DFT results

vdW-DF-C09 predicts that a neutral Nb vacancy defect (Vac_Nb) (site 4 of 4) in Nb2WAlC2 (space group P3m1) (48-atom simulation cell) has an electronic DOS in a window of about ±0.4 eV centered on the Fermi energy of 0.393 states/eV per atom.
PBEsol predicts that Ba on the La site (Ba_La) in LaNi2In (space group P6_3/mmc) (substituted fraction x = 1/8) has an electronic DOS in a window of about ±0.4 eV centered on the Fermi energy of 0.713 states/eV per atom.